Simulation summary

- amorphous InGaZnO4 (cooled at 3 K/ps), O atom (bonded to 2 In and 1 Ga; 1.84 Å from the defect) at an O vacancy holding two H (charge +2; as one H on metal and a hydroxyl; the missing O was bonded to 3 Ga; nearest metals Ga at 1.6 Å, Ga at 2.1 Å, Ga at 2.7 Å, Ga at 2.9 Å and In at 3.4 Å): LAK on r2SCAN geometries (remark: such values missed their lab check; a learned potential made the glass; includes a lasting rearrangement of the glass) ¹⁷O NMR quadrupolar coupling parameter C_Q -4.93 MHz
- amorphous phase of In-Ga-Zn-O with 1:3:2 cation stoichiometry, O atom (bonded to 1 In and 2 Ga at 1.85 to 2.14 Å) (the higher in coupling of 2 such), defect-free, quenched sample 7: DFT-r2SCAN (remark: such values missed their lab check; a learned potential made the glass) ¹⁷O NMR quadrupolar coupling parameter C_Q 5.73 MHz, electric field gradient asymmetry parameter 0.19